DFT results

Cl on O's site in amorphous InGaZnO4 of low density (4.75 g/cm³), at an O site originally bonded to Ga at 1.88 Å, In at 2.10 Å, In at 2.22 Å, Zn at 2.48 Å, Fermi level at the conduction band minimum, against ½Cl2 and ½O2 by HSE06 (relaxed in HSE06) (remark: a learned potential made the glass; not checked against measurements; one site in one model; may include the glass's own relaxation) => E_f (q = +1) 1.95 eV
Mn on W's site beside a vacancy of S in free-standing monolayer 2H-WS2 by r2SCAN+rVV10 (remark: such values missed their lab check) => transition level ε(-/2-) measured from the VBM 2.64 eV, transition level ε(-/2-) measured down from the CBM -0.66 eV, absolute (-1/-2) transition level (vacuum level = 0) -3.32 eV
hexagonal BN, W_B center by DD-RSH-CAM => emission FWHM at 300 K for hole capture in charge state 0 0.69 eV
C54 TiSi2 (131) twin boundary with interstitial nitrogen, 2.74 solute atoms nm⁻², cell setting with a shortest and c longest by r2SCAN + Landauer transport (remark: this method missed its lab check on pure metals' clean boundaries; may not be converged) => additional specific resistance due to the solute 0.13 fΩ m², AR 2.07 fΩ m², mean electron reflectance 56.4 %, ballistic Landauer conductance per unit area 0.2721 ×10¹⁵ S/m²
monoclinic ZrO2(-111) hydroxylated to 4.5 bridged OH groups/nm², C atom (in C3H5O2; bonded to 2 H and 2 C) of reacted EtCOOH (split into C3H5O2 (on Zr) and H (on O)), adsorbate coverage of 0.75 per nm² by PBEsol ΔSCF on r2SCAN+rVV10 geometries (remark: its lab check passed, but had no case like this; other products may be lower) => C 1s core-level binding energy (CLBE, from the surface's pre-adsorption vacuum level, aligned to one measured peak) 289.87 eV
isolated Ge⁰–Rh⁰ atom pair, lowest-energy electronic solution found, head-on encounter, energy as ECM by scalar-relativistic MP2 (remark: not checked against measurements) => minimum interatomic separation R_min in a collision at 30 eV 1.319 Å, minimum interatomic separation R_min in a collision at 100 eV 1.092 Å
ZrSn2 (Fddd, no. 70), structure optimized with r2SCAN, axes chosen so that c > b > a by HSE => average Fermi velocity 9.16 ×10⁵ m/s
aqueous [GeCl2(OH)2(H2O)], trigonal bipyramidal, singlet by B3LYP-D4/C-PCM with no outer waters => highest vibrational wavenumber in the harmonic approximation 3789 1/cm